crystal, system, method, remark, ⁹¹Zr quadrupole coupling constant CQ [MHz], quadrupole asymmetry parameter, spin-up minus spin-down electron count in the atom's Voronoi cell [electrons], s-projected spin magnetization within the atom's PAW sphere [electrons], l = 1 component of the spin population in the atom's PAW sphere [electrons], d-projected spin magnetization within the atom's PAW sphere [electrons]
baddeleyite (ZrO2), "Ba-on-Zr substitution, charge -1, spin 1/2, about C1 symmetry, nucleus: Zr with 7 O at 1.99 to 2.36 Å, 2.29 Å from the atom with the most spin", HSE06, this charge is never the stable one, -45.2, 0.12, -0.014, -0.003, -0.001, -0.010